{"compound": "Mo2Si3C5", "space_group": "Imm2", "method": "HSE12s", "calculated band gap Eg [eV]": 0.00}
{"compound": "Cd₄HgSeTe₄", "space_group": "#8", "system": "Zn_Cd center (site 4 of 4), 1 in 12", "method": "HSE06 hybrid DFT", "calculated widest DOS gap near the Fermi level EF [eV]": 0.824, "calculated HOMO-LUMO energy gap ΔEHL [eV]": 0.824}
{"compound": "Pb2Ti3O8", "space_group": "C2/m", "method": "LDA+U", "calculated smallest direct gap [eV]": 2.401}
{"compound": "ScPtIn₂", "space_group": "#139", "system": "(100) facet, 9.0 Å film", "method": "r2SCAN meta-GGA", "WF [eV]": 4.09}
{"compound": "BaPtBiO₆", "space_group": "#149", "system": "neutral Vac_O center, 27-atom cell", "method": "HSE06 hybrid DFT", "density of states within about 0.4 eV of the Fermi energy [states/eV per atom]": 0.443}
{"compound": "Mg₃Cd₃La₈Ge₂", "space_group": "#139", "method": "GGA-PBEsol", "density of states within about 0.4 eV of the Fermi energy [states/eV per atom]": 0.960, "Mg₃La₄Ge–Cd₃La₄Ge mixing energy (P4/mmm endmembers as reference) [meV/atom]": 4.159}
{"compound": "SrYPt₂Ga₂", "space_group": "#12", "method": "r2SCAN meta-GGA", "a-axis lattice constant [Å]": 7.629, "unit-cell parameter b [Å]": 4.405, "lattice parameter c [Å]": 7.855}
{"compound": "CsRb₂BiF₆", "space_group": "#146", "system": "neutral Vac_F center (site 1 of 2), 40-atom cell", "method": "HSE06 hybrid DFT", "calculated widest DOS gap near the Fermi level EF [eV]": 2.995, "calculated HOMO-LUMO energy gap ΔEHL [eV]": 1.837, "total magnetic moment per cell [μB]": 1, "largest atomic spin magnetic moment [μB]": 0.180}
{"compound": "Ta₂Nb₄Si₅", "space_group": "#15", "system": "W_Ta center, 1 in 8", "method": "r²SCAN+SOC", "density of states within about 0.4 eV of the Fermi energy [states/eV per atom]": 0.485}
{"compound": "uranium arsenide", "space_group": "#225", "system": "(001) facet, 11.4 Å film", "method": "r2SCAN meta-GGA", "WF [eV]": 3.84}
{"compound": "HfZr₃S₆Se₂", "space_group": "#10", "system": "Te_Se center, 25% Te", "method": "HSE06+D3(BJ)", "calculated widest DOS gap near the Fermi level EF [eV]": 0.590, "calculated HOMO-LUMO energy gap ΔEHL [eV]": 0.590}
{"compound": "CuIn2AsS2", "space_group": "I-4m2", "system": "(100) surface, 4.1 Å film", "method": "HSE12", "ionization potential (IP) [eV]": 5.89}